Computed values

1. LaPd5 (11-20) (#191): r2SCAN γ_surf 1.41 J/m^2
2. Ba5Bi3 (P63/mcm), (0001) surface: r²SCAN+rVV10 (remark: may be polar) γ_surf 0.54 J/m^2
3. Fe2O2(TeO3) (#14), (110) surface plane: r²SCAN+U γ_surf 0.77 J/m^2
4. Ba6PtAg (0001) (#163): r2SCAN γ_surf 0.37 J/m^2
5. Mg8In (10-1) (#12): r2SCAN γ_surf 0.64 J/m^2
6. BaSb2O6 (P-31m), (10-12) surface: r²SCAN+rVV10 γ_surf 1.01 J/m^2
7. Ca2TmNbO6 (101) (#44): r2SCAN (remark: perhaps lowered by a distortion) γ_surf 0.93 J/m^2
8. ZnAl3 (Pm-3m), (110) surface: r2SCAN γ_surf 0.96 J/m^2
9. magnesium hydroxyfluoride (101) (#62): r2SCAN γ_surf 0.59 J/m^2
10. Y4MgCu (111) (#216): r2SCAN γ_surf 1.01 J/m^2
11. ZrNbN (P4/nmm), (110) surface: PBEsol γ_surf 2.00 J/m^2
12. Hf3Al2 (110) (#136): r2SCAN γ_surf 2.08 J/m^2
13. Y2Ni4AlSi3 (001) (#115), non-spin-polarized: PBEsol γ_surf 2.09 J/m^2
14. yttrium hexaboride (211) (#221): r2SCAN γ_surf 1.85 J/m^2
15. As2TeS2 (C2/m), (20-1) surface: r²SCAN+rVV10 γ_surf 0.31 J/m^2
16. Er3RuC4 (110) (#71): r2SCAN γ_surf 1.55 J/m^2
17. scheelite-type silver perrhenate (123): r²SCAN+rVV10 γ_surf 0.45 J/m^2
18. Hf3Ir (101) (#121): r2SCAN γ_surf 1.98 J/m^2
19. D019 Ti3Ga (P63/mmc), (10-10) surface: PBEsol γ_surf 2.11 J/m^2
20. Fe7Co (100) (#229): r2SCAN γ_surf 2.54 J/m^2
21. La3Ta2N6 (103) (#139): r2SCAN γ_surf 1.49 J/m^2
22. Ti3GaC2 (P63/mmc), (0001) surface: r2SCAN γ_surf 2.24 J/m^2
23. Y2N (10-14) (#166): r2SCAN γ_surf 1.04 J/m^2
24. Ta4BeAl (310) (#124): r2SCAN γ_surf 2.99 J/m^2